r²SCAN ΔSCF run on zinc-blende InP (space group F4̄3m), Be–Mg defect pair (BeIn–MgIn), charge 0, atom: Be with 4 P at 2.16 to 2.21 Å, part of the defect (remark: such values missed their lab check, which had only other elements; one k-point can split like atoms by about 0.3 eV; functionals differ on Be's initial-state shifts) finished: initial-state component of the Be 1s XPS chemical shift, referenced to beryllium substituting for indium in the -1 charge state = 0.07 eV, final-state contribution to the Be 1s core-level shift relative to Be on the In site in charge state -1 = 0.01 eV
r²SCAN ΔSCF run on α-BeO, substitutional Li impurity at the Be site (LiBe), charge -1, atom: Be with 4 O at 1.58 to 1.67 Å, 2.7 Å from the defect (remark: such values missed their lab check, which had only other elements; functionals differ on Be's initial-state shifts) finished: initial-state Be 1s binding-energy shift with respect to the pristine crystal = -0.82 eV, ΔEB(Be 1s) due to final-state effects (vs. the pristine host) = 0.01 eV